DFT results

Calculations on cubic cadmium monosulfide in #216 with PBE+D3(BJ) yield a ΔE relative to the WZ phase of 0.98 meV/atom.
Calculations on cubic gallium mononitride with PBE yield a ΔE relative to the WZ phase of 5.24 meV/atom.
With PBE, we obtain for aluminium nitride (AlN) in #194 (starting from the NiAs-type structure) a ΔE relative to the WZ phase of 321.2 meV/atom.